optB88-vdW//rev-vdW-DF2 predicts that the Langmuir–Hinshelwood reaction of Ir(acac)2 with atomic oxygen to give Ir(CH3C(O)CHC(CH2)O)(acac)* and OH* on the Ir(100) facet (acac: acetylacetonate) (remark: this method puts whole depositions too far uphill) has a ΔE_r (each adsorbed species calculated separately) of -0.57 eV. r2SCAN+rVV10//rev-vdW-DF2 predicts that the step in which adsorbed CHCHCHC and adsorbed O react to give adsorbed CCHCHC and adsorbed OH on Rh(100) (remark: not checked against measurements) has a ΔE_r (each adsorbed species calculated separately) of -0.49 eV.